Calculated properties

At the r²SCAN+rVV10 level, a Pca2_1 ZrO<sub>2</sub> (011) slab in vacuum (8 cation layers) (polar direction c, strained -1.5% along both in-plane directions, no surface passivation) (remark: not checked against measurements; includes the effect of the field from its faces' net charge; it may have no barrier to the lower form; only metastable) shows an excess stress per face along the cell's 5.19 Å edge (positive if tensile) of -1.08 N/m, an excess stress per face perpendicular to the cell's 5.19 Å edge (positive if tensile) of 2.99 N/m and a magnitude of the shear excess stress per face along the cell's 5.19 Å edge of 1.47 N/m.